formula	space group	theory	ρλ product along [001] [10⁻¹⁶ Ω m²]
CaSn2Sb2	P-3m1	PBEsol	47.15